Simulation summary

* amorphous Al2O3 with 7.2 OH/nm², reaction O-H* + Ru(chd)(CO)3 → O-Ru(CO)3(chd·H)* (Ru(chd)(CO)3 = tricarbonyl(1,3-cyclohexadiene)ruthenium), 1.11 nm² periodic slab model: rev-vdW-DF2//r²SCAN+rVV10 (remark: not checked against measurements; one patch of a glass that a learned potential made; the slab has a lower form) reaction energy from the separated reactants to the adsorbed products 0.31 eV
* clean Cu(111) surface, reaction [C6H4N3]* + HfCp(NMe2)3 → NMe2* + [C6H4N3]Hf(C5H5)(NMe2)2* (HfCp(NMe2)3 = (cyclopentadienyl)tris(dimethylamido)hafnium) at a full inhibitor layer of benzotriazole (bound by benzotriazole → C6H4N3* + ½ H2; 4.7 per nm²), less one molecule per cell,, 1.48 nm² periodic slab model: optB88-vdW//r²SCAN+rVV10 (remark: not checked against measurements; a surface atom is drawn up, over an unknown barrier) reaction energy from the separated reactants to the adsorbed products -0.21 eV
* the reaction CCHCCHCHO* + O* → CCHCCHCO* + OH* on Ru(0001): r²SCAN+rVV10//rev-vdW-DF2 (remark: not checked against measurements) energy of reaction with all species adsorbed separately 0.42 eV
* pristine TiN(100), reaction Hf(NMe2)4 → C8H23HfN4* + H* (by C-H scission, with the H going to the surface's N; Hf(NMe2)4 = tetrakis(dimethylamido)hafnium), 1.16 nm² periodic slab model: RPBE//r²SCAN+rVV10 (remark: not checked against measurements) reaction energy from the separated reactants to the adsorbed products 2.00 eV
* scission of chemisorbed SiH into H and Si adatoms on Si-terminated NbSi2(10-12): r²SCAN+rVV10//rev-vdW-DF2 (remark: not checked against measurements) energy of reaction with all species adsorbed separately 0.00 eV
* Si0.5Ge0.5(100)-(2×1), with one H on each dimer atom, etch step (*Si)2SiH2 + H(g) → (*Si)SiH3 + *Si• (H• breaking the Si-Si back bond; once the site has reacted with 1 H2), at a site with one Si that starts bonded to H at 1.49, H at 1.49, Si at 2.35 and Si at 2.35 Å, whose 2.35 Å bond breaks, 1.22 nm² cell: HSE06-D3(BJ)//r²SCAN+rVV10 with a ωB97M-V cluster correction (remark: not checked against measurements; one random arrangement of the alloy) E_rxn (product minus isolated reactants) -1.08 eV
* clean W(110) surface, reaction [CHO2]* + HfCp(NMe2)3 → NMe2* + [CHO2]Hf(C5H5)(NMe2)2* (HfCp(NMe2)3 = (cyclopentadienyl)tris(dimethylamido)hafnium) at a full inhibitor layer of HCOOH (bound by HCOOH → CHO2* + ½ H2; 7.4 per nm²), less one molecule per cell,, 1.48 nm² periodic slab model: r²SCAN+rVV10 (remark: not checked against measurements) reaction energy from the separated reactants to the adsorbed products -0.46 eV
* amorphous SiO2 with 4.1 OH/nm², reaction EtSH → SEt* + H* (by S-H scission, opening one of the surface's Si-O bonds; EtSH = ethanethiol), 1.45 nm² periodic slab model: ωB97M-V//r²SCAN+rVV10 (remark: not checked against measurements; one patch of a glass that a learned potential made; the slab has a lower form) reaction energy from the separated reactants to the adsorbed products 0.02 eV
* a-SiN:H with 20 at.% H (Si44N62H26 model), reaction Si-N + H2O → Si-OH + H-N of one molecule with one Si-N bond, a single typical 1.71 Å bond between the attacked Si (bound to 4 N) and the leaving N (bound to 3 Si, angles to the bond 111° and 131°): rev-vdW-DF2 on r²SCAN+rVV10 geometries (remark: the same calculation in r2SCAN+rVV10 missed its lab check on reaction energies; the glass is a bond-switching model; other bonds change too; the attacked bond doesn't fully break) reaction energy ΔE referenced to the isolated molecule and the bare glass, negative if favorable 1.09 eV
* amorphous Si3N4 with 4.3×10¹⁴ cm⁻² NH2 and 4.3×10¹⁴ cm⁻² NH, reaction Mo(cht)(CO)3 → Mo(cht)(CO)2* + CO (Mo(cht)(CO)3 = tricarbonyl(cycloheptatriene)molybdenum) at a full inhibitor layer of butanal (bound by butanal → C4H8O*; 0.9 per nm²), 1.16 nm² periodic slab model: ωB97M-V//r²SCAN+rVV10 (remark: not checked against measurements; its edge-sharing tetrahedra may be unusually reactive; one patch of a glass that a learned potential made; the slab has a lower form) reaction energy from the separated reactants to the adsorbed products -0.43 eV, net reaction energy with reactants and products at infinite separation -0.18 eV
* conversion of adsorbed CH3C(O)CC(CH3)O and adsorbed oxygen into adsorbed CH3C(O)CC(CH2)O and adsorbed OH on Ir(211): RPBE//rev-vdW-DF2 (remark: not checked against measurements) energy of reaction with all species adsorbed separately 0.89 eV
* amorphous WO3 with 4.1 OH per nm² (a model of tungsten's native oxide), reaction O-H* + Ru(EtCp)2 → O-Ru(EtCp)* + EtCpH (Ru(EtCp)2 = bis(ethylcyclopentadienyl)ruthenium) at a full inhibitor layer of butylphosphonic acid (bound by BuPO3H2 + OH* → PC4H10O3* + H2O; 1.4 per nm²), 1.46 nm² cell: r²SCAN+rVV10 (remark: not checked against measurements; one patch of a glass that a learned potential made) reaction energy from the separated reactants to the adsorbed products 0.17 eV
* Cu2O(100) with 5.6 bridging OH per nm² (a model of copper's native oxide), reaction O-H* + Si(nPr)(OMe)3 → O-Si(nPr)(OMe)2* + MeOH (Si(nPr)(OMe)3 = trimethoxy(propyl)silane), 1.43 nm² cell: r²SCAN+rVV10 (remark: not checked against measurements) reaction energy from the separated reactants to the adsorbed products -1.45 eV, net reaction energy with reactants and products at infinite separation -0.81 eV, byproduct desorption energy, E_des 0.64 eV
* amorphous HfO2 with 6.7 OH/nm², reaction [C2F3O2]* + Hf(NMe2)4 → NMe2* + [C2F3O2]Hf(NMe2)3* (Hf(NMe2)4 = tetrakis(dimethylamido)hafnium) at a full inhibitor layer of CF3COOH (bound by CF3COOH + OH* → C2O2F3* + H2O; 4.2 per nm²), less one molecule per cell,, 1.19 nm² periodic slab model: optB88-vdW//r²SCAN+rVV10 (remark: not checked against measurements; in the adsorbed product the ligand only bridges to the surface; one patch of a glass that a learned potential made) reaction energy from the separated reactants to the adsorbed products -0.83 eV
* the reaction CH3C(C)CH* → CH3C(C)C* + H* on Ni(111): r²SCAN+rVV10//rev-vdW-DF2 (remark: not checked against measurements) energy of reaction with all species adsorbed separately 0.10 eV
* CH3N(CH3)CH2CH2NCH3* dissociation to CH3N(CH3)CH2CHNCH3* + H* on the NiSi(111) surface exposing both Ni and Si: optB88-vdW//rev-vdW-DF2 (remark: not checked against measurements) energy of reaction with all species adsorbed separately -0.41 eV
* amorphous SnO2, reaction Sn-O + HF → Sn-F + H-O of one molecule with one Sn-O bond, at one 1.93 Å bond picked for a low transition state, with the attacked Sn bonded to 5 O, and the leaving O to 2 Sn at an angle of 141° to the bond: r²SCAN on r²SCAN+rVV10 geometries (remark: the same calculation in r2SCAN+rVV10 missed its lab check on reaction energies; a learned potential made the glass; other bonds change too; the search is unsure in glasses with a metal; the molecule falls apart with no barrier; the attacked bond doesn't fully break) reaction energy ΔE referenced to the isolated molecule and the bare glass, negative if favorable -1.46 eV
* reaction Mo((CH3)3CN)2(N(CH3)2)* → Mo((CH3)3CN)(N(CH3)2)* + (CH3)3CN* on Mo(110): r²SCAN+rVV10//rev-vdW-DF2 (remark: this method puts whole depositions too far uphill) energy of reaction with all species adsorbed separately -1.12 eV
* C2H2* dissociation to CHC* + H* on the Ti5Si3(0001) surface exposing both Si and Ti: RPBE//rev-vdW-DF2 (remark: not checked against measurements; its magnetic state may differ from rev-vdW-DF2's; the program warned about an electronic state) energy of reaction with all species adsorbed separately -0.54 eV
* CH3CH(CH2)CH3* → CH3C(CH2)CH3* + H* on the Al-terminated θ-CuAl2(001) surface: r²SCAN+rVV10//rev-vdW-DF2 (remark: not checked against measurements) energy of reaction with all species adsorbed separately 0.19 eV
* the reaction Al(EtCp)I2* → Al(EtCp)I* + I* on Al/Co-terminated CoAl(110): RPBE//rev-vdW-DF2 (remark: this method puts whole depositions too far uphill; a bond is so stretched that an adsorbate may be little more than its pieces) energy of reaction with all species adsorbed separately -0.28 eV
* dissociation step CH3NCH(a) → CH3N(a) + CH(a) on the Si-terminated C49-TiSi2(021) slab (bulk cell with a < c < b): r²SCAN+rVV10//rev-vdW-DF2 (remark: not checked against measurements) energy of reaction with all species adsorbed separately -1.17 eV
* Al(CH3)3* + ScCl3* → Al(CH3)3Cl* + ScCl2* step on the (111) surface of Al3Sc with mixed Al/Sc termination: RPBE//rev-vdW-DF2 (remark: this method puts whole depositions too far uphill; an adsorbate has partly split) energy of reaction with all species adsorbed separately 0.95 eV
* H-precovered Si(001)-(2×1), reaction site excepted, with one Sn atom in the subsurface directly under the site, reaction Cl* + H* → HCl(g) (recombinative desorption) at neighbouring atoms of two dimers in one row (Si-Cl and Si-H), 2.36 nm² simulation cell: HSE06-D3(BJ)//r²SCAN+rVV10 (remark: not checked against measurements) overall reaction energy, products separated 3.14 eV, reaction energy ΔE before by-product desorption, products adsorbed 2.83 eV, E_des (product) 0.30 eV
* reaction H2* + F* → HF* + H* on Mo/N-terminated β-Mo2N(001): rev-vdW-DF2 (remark: not checked against measurements) energy of reaction with all species adsorbed separately 1.05 eV
* reaction AlH(Cp)* → AlH* + (Cp)* on Al-terminated γ-TiAl(110): r²SCAN+rVV10//rev-vdW-DF2 (remark: this method puts whole depositions too far uphill; the slab's lower magnetic state isn't used) energy of reaction with all species adsorbed separately 0.32 eV
* amorphous TiO2 with 4.1 OH/nm², reaction O-H* + Ru(PhEt)(Et-chd) → O-Ru(PhEt)(Et-chd·H)* (Ru(PhEt)(Et-chd) = (1-ethyl-1,4-cyclohexadiene)(ethylbenzene)ruthenium), 1.46 nm² periodic slab model: rev-vdW-DF2//r²SCAN+rVV10 (remark: not checked against measurements; one patch of a glass that a learned potential made) adsorbed-product state energy with respect to the isolated reactants (with annealing of the surface) -1.34 eV
* Si36N22C28H54 model of a-SiCN:H at 39 at% H, reaction Si-CH3 + HBr → Si-Br + CH4 of one molecule with one Si-CH3 bond, avg. over 3 typical bond sites: rev-vdW-DF2 on r²SCAN+rVV10 geometries (remark: the same calculation in r2SCAN+rVV10 missed its lab check on reaction energies; the glass is a bond-switching model) ΔE_rxn (vs. free molecule + empty glass, by-product removed to the gas phase, negative = favourable) -1.19 eV
* surface reaction SiH3N(CH3)2* → SiH2N(CH3)2* + H* on the Ni-terminated δ-Ni2Si(100) surface (axes b < a < c): rev-vdW-DF2 (remark: not checked against measurements) energy of reaction with all species adsorbed separately -0.45 eV
* elementary step CH2NC* + * → CHNC* + H* on Co(0001): r²SCAN+rVV10//rev-vdW-DF2 (remark: not checked against measurements) energy of reaction with all species adsorbed separately -0.02 eV
* dissociation of adsorbed Pt(CH2CHCH2) into adsorbed Pt(CH2CHCH) and an adsorbed H atom on Si-terminated PtSi(011) (axes b < a < c): RPBE//rev-vdW-DF2 (remark: this method puts whole depositions too far uphill) energy of reaction with all species adsorbed separately -0.04 eV
* otherwise clean Si(001)-2×1, strained by +3.0% in its plane, reaction GeH3* → GeH2* + H* (decomposition of an adsorbed fragment; the group's H moves to a surface Si atom that is two bonds from its site, and its Ge atom bonds to a surface Si atom that is bonded to its site) at the two atoms of one dimer (Si-GeH3 and Si-H), 2.51 nm² cell: r²SCAN+rVV10 (remark: not checked against measurements; a bare dimer is flat rather than buckled in some state; on this stretched face a flat dimer may be lower; the path was followed in a higher electronic state) ΔE_rxn -0.32 eV